First-principles data

r2SCAN+U gives LaCoB3O7 (space group Cmme) a mean force-constant self-term for La of 166 N/m, a mean force-constant self-term for Co of 233 N/m, a mean force-constant self-term for B of 477 N/m and a mean force-constant self-term for O of 348 N/m.
r²SCAN gives Ag2BiF6 (space group Pmn21) (remark: may be too low, without LO-TO splitting) a phonon cutoff frequency of 433 cm⁻¹.
r²SCAN gives Ag2CuPtO4 (space group P2/m) (300 K) an intragranular κ_lat along the a axis (grain size 100 nm) of 3.9 W m-1 K-1, a phonon thermal conductivity in the b direction inside one 100 nm grain of 6.0 W m-1 K-1 and a κL ∥ c (within one 100 nm grain) of 1.9 W m-1 K-1.
HSE gives NdCdGa (space group P-62m) a ratio of electrical conductivity to relaxation time at room temperature without doping of 53 ×10¹⁸ per Ω m s, a ratio of electrical conductivity to relaxation time at 600 K without doping of 53 ×10¹⁸ per Ω m s and a ratio of electrical conductivity to relaxation time at 900 K without doping of 55 ×10¹⁸ per Ω m s.
r2SCAN+U and HSE06 gives MgSc2VO6 (space group P1) a clamped-ion dielectric permittivity ε(∞) of 4.30, an ionic dielectric constant ε_ion of 14.9, an index of refraction of 2.07, a birefringence of 0.097, a normal-incidence reflectivity from ε∞ of 0.122 and an αel of 13.5 Å³ per formula unit.
r²SCAN gives Nb3S4 (space group P63/m) a root-mean-square displacement of niobium along the c axis at 298 K of 0.087 angstrom, a u_rms,⊥c(Nb, 298 K) of 0.066 angstrom, a root-mean-square displacement of sulfur along the c axis at 298 K of 0.074 angstrom and a u_rms,⊥c(S, 298 K) of 0.075 angstrom.
r²SCAN gives AlSiP (space group P3m1) (remark: signs depend on the cell's orientation) a frequency-doubling coefficient d33 of -34.7 pm/V, a frequency-doubling coefficient d22 of 10.3 pm/V and a frequency-doubling coefficient d31 of 8.60 pm/V.
HSE06 + spin-orbit coupling gives holes in Sr2Cu2S3 (space group C2/m) a maximum power factor divided by relaxation time at room temperature with a Seebeck coefficient magnitude of at least 100 μV/K of 15 ×10¹⁰ W/(m K² s).